| crystal | space group | system | method | remark | result | lab value |
|---|---|---|---|---|---|---|
| Cs2SeSO5 | P1, triclinic | - | r2SCAN | - | mean electronic relative permittivity 2.409; long-wavelength refractive index (mean over directions) 1.552 | - |
| SrPtO3 | P6322, hexagonal | - | PBEsol | - | mean electronic relative permittivity 4.619; long-wavelength refractive index (mean over directions) 2.149; birefringence (extraordinary less ordinary index) 0.593 | - |
| FrCsPtH2 | Cmcm | - | r2SCAN | - | mean electronic relative permittivity 4.608; long-wavelength refractive index (mean over directions) 2.147 | - |
| BeZnGe2As4 | I-4, tetragonal | - | PBEsol | doubtful | mean electronic relative permittivity 14.59; long-wavelength refractive index (mean over directions) 3.820 | - |
| La4SeS3F4 | Fmm2, orthorhombic | - | r2SCAN+D3(BJ) | - | mean electronic relative permittivity 5.374; long-wavelength refractive index (mean over directions) 2.318 | - |
| Sr2TiPbO6 | Fm-3m, cubic | constrained to the Ba2TiPbO6 lattice | LDA | - | mean electronic relative permittivity 5.873; long-wavelength refractive index (mean over directions) 2.423; birefringence (extraordinary less ordinary index) 0.000 | - |
| SrSnSeO6 | P312 | on the lattice of SrSnTeO6 | LDA | - | mean electronic relative permittivity 3.678; long-wavelength refractive index (mean over directions) 1.918; birefringence (extraordinary less ordinary index) -0.232 | - |
| CsTaO3 | Pm-3m | - | PBEsol | - | mean electronic relative permittivity 6.452; long-wavelength refractive index (mean over directions) 2.540; birefringence (extraordinary less ordinary index) 0.000 | - |
| LiScAlBiO6 | R3, rhombohedral | under uniaxial strain of -3% in the [1-100] direction | SOGGA | - | mean electronic relative permittivity 5.156; long-wavelength refractive index (mean over directions) 2.271 | - |
| BeZnSe2 | Pmc21, orthorhombic | - | r2SCAN | - | mean electronic relative permittivity 5.944; long-wavelength refractive index (mean over directions) 2.438 | - |
| AuAlS2 | P2/c | - | PBEsol | doubtful | mean electronic relative permittivity 9.451; long-wavelength refractive index (mean over directions) 3.074 | - |
| CdZn3Te4 | P-4m2 | -1.6% biaxial strain in the (001) plane | r2SCAN+D3(BJ) | - | mean electronic relative permittivity 7.800; long-wavelength refractive index (mean over directions) 2.793 | - |
| Mg2Al3InSe8 | R-3m, rhombohedral | - | r2SCAN | - | mean electronic relative permittivity 6.330; long-wavelength refractive index (mean over directions) 2.516 | - |
| chalcopyrite AgAlSe2 | I-42d, tetragonal | under uniaxial strain of +2% in the [100] direction | PBEsol | doubtful | mean electronic relative permittivity 7.391; long-wavelength refractive index (mean over directions) 2.719 | unstrained AgAlSe2 (chalcopyrite, I-42d): refractive index 2.47 |
| Rb2SeF4Br2 | I4/mmm, tetragonal | - | PBEsol+D3(BJ) | - | mean electronic relative permittivity 3.151; long-wavelength refractive index (mean over directions) 1.775; birefringence (extraordinary less ordinary index) 0.614 | - |
| Li2SiS3 | Cmc21, orthorhombic | at 8 GPa | SOGGA11 | - | mean electronic relative permittivity 4.732; long-wavelength refractive index (mean over directions) 2.175 | - |
| Pb2O3 | R-3, rhombohedral | - | LDA | - | mean electronic relative permittivity 6.854; long-wavelength refractive index (mean over directions) 2.618 | - |
| HgIn2SnI4 | C2/m, monoclinic | - | r2SCAN | - | mean electronic relative permittivity 7.849; long-wavelength refractive index (mean over directions) 2.802 | - |
| Li2HfBr6 | R-3, rhombohedral | - | PBEsol+U+D3(BJ) | - | mean electronic relative permittivity 3.660; long-wavelength refractive index (mean over directions) 1.913; birefringence (extraordinary less ordinary index) -0.145 | - |
| ThTlInF6 | P-6, hexagonal | - | r2SCAN | - | mean electronic relative permittivity 3.337; long-wavelength refractive index (mean over directions) 1.827 | - |
| Tl2ZrCl4Br2 | C2/m, monoclinic | - | r2SCAN | - | mean electronic relative permittivity 3.798; long-wavelength refractive index (mean over directions) 1.949 | - |
| Al5C3N | P63mc, hexagonal | - | r2SCAN+D3(BJ)-ATM | - | mean electronic relative permittivity 6.477; long-wavelength refractive index (mean over directions) 2.545 | - |
| ordered Cd0.25Mg0.75Te | R3m, rhombohedral | - | r2SCAN+D3(BJ)-ATM | - | mean electronic relative permittivity 5.493; long-wavelength refractive index (mean over directions) 2.344; birefringence (extraordinary less ordinary index) -0.022 | - |
| ScBiSbInO6 | R3, rhombohedral | - | PBEsol | - | mean electronic relative permittivity 5.599; long-wavelength refractive index (mean over directions) 2.366; birefringence (extraordinary less ordinary index) -0.112 | - |